## orthorhombic CaCl2 (space group Pnnm), biaxially strained by -2.4% in the (010) plane
PBE results
elastic strain energy: 3.202 meV/atom
half-trace of the in-plane stress tensor (compression negative): -0.677 GPa

## ordered SrHf0.5Ti0.5O3 (space group I4/m), +2.25% biaxial strain parallel to (001), zero out-of-plane strain
MACE-MPA-0+D3(BJ) (machine-learned potential) results
elastic strain energy: 14.52 meV/atom
half-trace of the in-plane stress tensor (compression negative): 7.633 GPa

## Ga2SeS (space group R3m), +2.25% shear strain between [1-100] and [0001]
PET-OMat-S+D3(BJ) (machine-learned potential) results
elastic strain energy: 0.326 meV/atom
τ_shear: 0.221 GPa

## C40 CrSi2 (space group P6222), uniaxial ε_[0001] = +3%, ε⊥ = 0
SevenNet-0 (machine-learned potential) results
elastic strain energy: 8.288 meV/atom
longitudinal stress in uniaxial tension (+) or compression (−): 6.952 GPa

## Sc2TaNbO8 (space group P2), +4.5% shear strain between [010] and [100]
PET-OMat-S (machine-learned potential) results
elastic strain energy: 4.569 meV/atom
τ_shear: 2.745 GPa

## Li2CdZnF6 (space group R3), +2.4% uniaxial strain along [11-20]
SevenNet-0 (machine-learned potential) results
elastic strain energy: 1.475 meV/atom
longitudinal stress in uniaxial tension (+) or compression (−): 1.661 GPa

## WO3 (space group Cmcm), -3% uniaxial strain along [100], other dimensions held
MACE-MPA-0 (machine-learned potential) results
elastic strain energy: 11.08 meV/atom
longitudinal stress in uniaxial tension (+) or compression (−): -8.673 GPa

## In4GaAlN6 (space group P3m1), +2% uniaxial strain along [11-20], other dimensions held
LDA results
elastic strain energy: 3.896 meV/atom
longitudinal stress in uniaxial tension (+) or compression (−): 4.783 GPa